Computed values

Calculations on the aqueous cleavage of the W-N bond of WO2(OH)-NHWO2OH (a cluster model of the oxidised surface of a nitride of W) by F⁻ (3 further explicit waters, etchant at 1 mol/L, a path on which the metal first binds the new group) with ωB97M-V/SMD//B3LYP-D4 (remark: this method missed its lab check; the change with temperature is unreliable; the metal has fewer neighbors than in many solids, so may react far more easily than its film; the metal may hold too few waters; ωB97M-V's barriers on metals are below measured ones; forms with a further bridge, which can be much lower, were left out) yield an activation free energy at 80 °C (largest rise from the reactants or any earlier minimum) of 34.9 kJ/mol and a base-10 logarithm of the per-bond Eyring rate in s⁻¹ at 80 °C and an etchant concentration of 1 mol L⁻¹ of 7.7.
With ωB97M-V/SMD//B3LYP-D4, we obtain for the reaction in which HF2⁻ cleaves the Zr–N bond of Zr(OH)3-NHZr(OH)3, a model fragment of an oxidised zirconium nitride surface, in an aqueous medium (plus 3 explicit H2O, etchant conc. 1 M, route beginning with attachment of the incoming group to the metal) (remark: this method missed its lab check; the change with temperature is unreliable; the metal has fewer neighbors than in many solids, so may react far more easily than its film; the metal may hold too few waters; ωB97M-V's barriers on metals are below measured ones; forms with a further bridge, which can be much lower, were left out) an activation free energy at 80 °C (largest rise from the reactants or any earlier minimum) of 65.0 kJ/mol and a base-10 logarithm of the per-bond Eyring rate in s⁻¹ at 80 °C and an etchant concentration of 1 mol L⁻¹ of 3.2.
With ωB97M-V/SMD//B3LYP-D4, we obtain for the aqueous cleavage of the Si-O bond of Si(CH2CH2CF3)(CH3)2-OSiH3 (a cluster model of a silylated oxide or low-k film) by water (helped by H3PO4) (3 more waters included explicitly, 1 mol dm⁻³ etchant, proceeds directly with no adduct) (remark: this method missed its lab check; the change with temperature is unreliable) an activation free energy at 80 °C (largest rise from the reactants or any earlier minimum) of 114.2 kJ/mol, a base-10 logarithm of the per-bond Eyring rate in s⁻¹ at 80 °C and an etchant concentration of 1 mol L⁻¹ of -4.0, an activation free energy at 160 °C (largest rise from the reactants or any earlier minimum) of 131.8 kJ/mol and a base-10 logarithm of the per-bond Eyring rate in s⁻¹ at 160 °C and an etchant concentration of 1 mol L⁻¹ of -2.9.
Calculations on aqueous Ge–N bond cleavage by H2O2 (O–O bond intact) in the GeF3-NH2 cluster model of an oxidized germanium nitride surface (associative pathway, 3 additional explicit waters, etchant concentration 1 mol/L) with ωB97M-V/SMD//B3LYP-D4 (remark: this method missed its lab check; the change with temperature is unreliable) yield an activation free energy at 80 °C (largest rise from the reactants or any earlier minimum) of 86.5 kJ/mol and a base-10 logarithm of the per-bond Eyring rate in s⁻¹ at 80 °C and an etchant concentration of 1 mol L⁻¹ of 0.1.
With ωB97M-V/SMD//B3LYP-D4, we obtain for the aqueous-phase Si–O bond cleavage of Si(NH2)2(OH)–OSiH3 (silicon oxynitride cluster) by HF alongside HCl (3 additional explicit water molecules, 1 M preassociated etchant, associative pathway) (remark: this method missed its lab check; the change with temperature is unreliable; probably overstates the barrier, as another protonated group would leave first; another path, with a much lower barrier, may be taken instead) an activation free energy at 80 °C (largest rise from the reactants or any earlier minimum) of 29.6 kJ/mol and a log10(k_Eyring/s⁻¹) per bond at 80 °C with 1 mol/L pre-associated etchant of 8.5.
With ωB97M-V/SMD//B3LYP-D4, we obtain for Al–Sb bond cleavage in AlCl2(H2O)-SbH2 (a cluster model of AlSb) by HBr in aqueous solution (3 extra explicit H2O, [preassociated etchant] = 1 M, direct route, no adduct) (remark: this method missed its lab check; the change with temperature is unreliable; the metal has fewer neighbors than in many solids, so may react far more easily than its film; the metal may hold too few waters; ωB97M-V's barriers on metals are below measured ones) an activation free energy at 80 °C (largest rise from the reactants or any earlier minimum) of 57.8 kJ/mol and a log10(k_Eyring/s⁻¹) per bond at 80 °C with 1 mol/L pre-associated etchant of 4.3.
Calculations on Sc–N bond cleavage in ScCl2(H2O)-NHSc(OH)2(H2O) (a cluster model of ScN) by H3PO4 in aqueous solution (plus 3 explicit H2O, etchant conc. 1 M, route beginning with attachment of the incoming group to the metal) with ωB97M-V/SMD//B3LYP-D4 (remark: this method missed its lab check; the change with temperature is unreliable; rough, as its top isn't a saddle; the metal has fewer neighbors than in many solids, so may react far more easily than its film; the metal may hold too few waters; ωB97M-V's barriers on metals are below measured ones; forms with a further bridge, which can be much lower, were left out) yield a ΔG‡(80 °C, largest rise from reactants or any earlier minimum, incl. off-path) of 73.1 kJ/mol, a base-10 logarithm of the per-bond Eyring rate in s⁻¹ at 80 °C and an etchant concentration of 1 mol L⁻¹ of 2.1, a ΔG‡(160 °C, largest rise from reactants or any earlier minimum, incl. off-path) of 73.7 kJ/mol and a base-10 logarithm of the per-bond Eyring rate in s⁻¹ at 160 °C and an etchant concentration of 1 mol L⁻¹ of 4.1.
With ωB97M-V/SMD//B3LYP-D4, we obtain for the aqueous cleavage of the Si-O bond of Si(OH)3-OGe(OH)3 (a cluster model of SiGe's oxide) by HF2⁻ with NH4⁺ (3 additional explicit water molecules, 1 M preassociated etchant, associative pathway) (remark: this method missed its lab check; the change with temperature is unreliable) an activation free energy at 80 °C (largest rise from the reactants or any earlier minimum) of 55.1 kJ/mol and a log10(k_Eyring/s⁻¹) per bond at 80 °C with 1 mol/L pre-associated etchant of 4.7.
Calculations on the aqueous oxidation of the Ge-Si bond of Ge(OH)F2-SiH3 (a cluster model of SiGe) by H2O2 (3 further explicit waters, etchant at 1 mol/L, multistep oxidation) with ωB97M-V/SMD//B3LYP-D4 (remark: this method missed its lab check; the change with temperature is unreliable; probably too high, as this functional overestimates saddles with a long O-O bond; ωB97M-V's barriers for Ge and SiGe are far above those from measured etch rates) yield an activation free energy at 80 °C (largest rise from the reactants or any earlier minimum) of 95.6 kJ/mol and a base-10 logarithm of the per-bond Eyring rate in s⁻¹ at 80 °C and an etchant concentration of 1 mol L⁻¹ of -1.3.
With ωB97M-V/SMD//B3LYP-D4, we obtain for aqueous-phase Si–P bond scission in the cluster model SiF3–PH2 of P-doped Si, etchant HF2⁻ (associative pathway, 3 additional explicit waters, etchant concentration 1 mol/L) (remark: this method missed its lab check; the change with temperature is unreliable; rough, as its top isn't a saddle) an activation free energy at 80 °C (largest rise from the reactants or any earlier minimum) of 42.1 kJ/mol and a base-10 logarithm of the per-bond Eyring rate in s⁻¹ at 80 °C and an etchant concentration of 1 mol L⁻¹ of 6.6.
Calculations on the aqueous cleavage of the Sn-O bond of Sn(CH3)2(OH)-OSn(OH)2CH3 (a cluster model of a tin-oxo resist) by H2O2 (keeping its O-O bond) (plus 3 explicit H2O, etchant conc. 1 M, route beginning with attachment of the incoming group to the metal) with ωB97M-V/SMD//B3LYP-D4 (remark: this method missed its lab check; the change with temperature is unreliable; rough, as its top isn't a saddle; the metal has fewer neighbors than in many solids, so may react far more easily than its film; the metal may hold too few waters; ωB97M-V's barriers on metals are below measured ones; forms with a further bridge, which can be much lower, were left out) yield an activation free energy at 80 °C (largest rise from the reactants or any earlier minimum) of 25.7 kJ/mol and a base-10 logarithm of the per-bond Eyring rate in s⁻¹ at 80 °C and an etchant concentration of 1 mol L⁻¹ of 9.1.
With ωB97M-V/SMD//B3LYP-D4, we obtain for the aqueous YCl2(H2O)-OY(OH)2(H2O) + OH⁻ reaction (Y–O cleavage, Y2O3 cluster model) (3 additional explicit water molecules, 1 M etchant, hydrolysis) (remark: this method missed its lab check; the change with temperature is unreliable; the metal has fewer neighbors than in many solids, so may react far more easily than its film; the metal may hold too few waters; ωB97M-V's barriers on metals are below measured ones; forms with a further bridge, which can be much lower, were left out) an activation free energy at 80 °C (largest rise from the reactants or any earlier minimum) of 48.0 kJ/mol and a base-10 logarithm of the per-bond Eyring rate in s⁻¹ at 80 °C and an etchant concentration of 1 mol L⁻¹ of 5.8.